First-principles data

Within G0W0@r²SCAN, cubic barium lutetium tantalate (No. 225) is found to have a least direct gap by G0W0 from r2SCAN of 5.53 eV and an excess of the least direct gap over the band gap by G0W0 from r2SCAN of 0.03 eV. Within r²SCAN+rVV10, cubic K3Bi (Fm-3m) is found to have a shear modulus of 8 GPa and a Young's modulus of 20 GPa. hexagonal magnesium tellurite (No. 186) was studied in r²SCAN+rVV10, where its density equals 4.61 g/cm³, its energy above competing phases equals 37 meV/atom and its cohesive energy equals 4.50 eV/atom. Within r²SCAN+rVV10, CuHg2Te2I (Cmc21) is found to have an energy of formation of -0.17 eV per atom.